Computed values

## clean monoclinic HfO$_2$($\bar{1}$11) surface, recoil ejection of Hf from the surface, kick 25° from the outward normal at a random open azimuth to the Hf atom, which has 6 Hf-O bonds to the surface and lies 0.91 Å below the highest atom, 1.31 nm² cell at 0 K
r2SCAN molecular dynamics results
remark: not checked against measurements; may be off, as the trajectory didn't conserve energy well
outward kinetic energy left to the HfO2 once it has escaped (estimated after a recoil of 28.91 eV): 0.25 eV